Computed values

Within DFT (r2SCAN), KLiRhF6 (P312, #149) is found to have a volume of 15.1 Å³/atom.
Gallium replacing tantalum in Ta2Co (I4/mcm, #140) (substitution level 1/16) was studied in DFT (PBEsol), where its substitution energy equals 0.42 eV.
Within DFT (r2SCAN), MgCo3O6 (C2/m, #12) is found to have a density of states within about 0.4 eV of the Fermi level of 0.487 states/eV per atom, a spin polarisation near the Fermi level of -62.54 % and a largest spin moment on one atom of 0.269 μB.
Neutral antisite magnesium on the silver sublattice in MgY2Ag (Fm-3m, #225) (32-atom cell, μ_i = μ_i(pure element)) was studied in DFT (PBEsol), where its formation energy equals 0.26 eV.